We ran r2SCAN on HSE06 geometries on La on Hf's site next to interstitial H in HfO2 [Pca21] (charge -1, spin 1/2, about C1 symmetry, nucleus: Hf with 7 O at 2.00 to 2.29 Å and 1 H at 2.21 Å, 2.21 Å from the atom with the most spin) (remark: this charge is never the stable one; the electron may be partly the host's own; the isotropic part lacks core polarization) and found that its A_iso(¹⁷⁷Hf) is 5.75 MHz and its ¹⁷⁷Hf anisotropic hyperfine parameter b (A∥ = a + 2b) is 6.24 MHz.